| Formula | Case | Theory | Remark | Segregation energy from substitutional solution in bulk copper (negative when the solute is bound) [eV] |
|---|---|---|---|---|
| indium at the Σ19 (331)[11̄0] symmetric tilt grain boundary in face-centered cubic copper | Cu substitutional site, 3.3 Å off the boundary plane, 1 solute/1.11 nm² | r2SCAN | this method missed its lab check | -0.11 |